- aminated m-HfO2(001) (3.8 μ-NH2 and 3.8 μ-OH per nm²), reaction [C4H9S]* + HfCl4 → Cl* + [C4H9S]HfCl3 at a full inhibitor layer of butanethiol (bound by BuSH + NH2* → C4H9S* + NH3; 3.8 per nm²), less one molecule per cell,, surface cell area 1.06 nm²: ωB97M-V//r2SCAN+rVV10 (remark: not checked against measurements; the slab has a lower form) reaction energy including product desorption, relative to the separated reactants 0.67 eV